Formula; Symmetry; System; Method; Remark; Theoretical largest spacing between adjacent energy levels near the Fermi level [eV]; Theoretical electronic gap between occupied and empty levels [eV]
Zn3Cd2S5; #160; substitutional Sb impurity at the S site (Sb_S) (site 1 of 5), 6.67% Sb doping; DFT-PBE; doubtful: the moment doesn't fit the electron count, so bands are partly filled on this k-mesh; 0.338; 0.000
In6PAs5; Cm; neutral As vacancy (site 2 of 5), 36-atom cell; DFT-PBEsol; -; 0.312; 0.000